Calculated properties

Calculations on the reaction SiICH3* → SiCH3* + I* on Si-terminated hexagonal MoSi2(10-11) with rev-vdW-DF2 yield a d(Si–I) at the transition state for the bond being cleaved of 3.20 Å, a magnitude of the TS imaginary frequency with the slab atoms held fixed of 90 cm-1, a net Bader charge of the adsorbate at the transition state of -0.14 e and a zero-point vibrational energy correction to the forward reaction barrier of -0.01 eV.
Calculations on the reaction SiF2I* → SiF2* + I* on Si-terminated NiSi2(111) with rev-vdW-DF2 yield a d(Si–I) at the transition state for the bond being cleaved of 2.68 Å, a magnitude of the TS imaginary frequency with the slab atoms held fixed of 31 cm-1, a net Bader charge of the adsorbate at the transition state of -0.12 e and a zero-point vibrational energy correction to the forward reaction barrier of -0.02 eV.
With rev-vdW-DF2, we obtain for dissociation of adsorbed SiCl3I into adsorbed SiCl3 and an adsorbed I atom on Si-terminated IrSi(011) (axes b < a < c) a d(Si–I) at the transition state for the bond being cleaved of 2.90 Å, a magnitude of the TS imaginary frequency with the slab atoms held fixed of 34 cm-1, a net Bader charge of the adsorbate at the transition state of -0.42 e and a zero-point vibrational energy correction to the forward reaction barrier of -0.03 eV.